Computed values

Within r2SCAN+rVV10, Be on Al's site in AlSeI (Pnma) is found to have an acceptor-related photoluminescence bandwidth (room temperature) of 0.37 eV.
Within the study of a defect (r2SCAN, along one configuration coordinate), Zr on Nb's site in Cu15TaNb4S20 (P-42m) is found to have an acceptor-related photoluminescence bandwidth (room temperature) of 0.06 eV.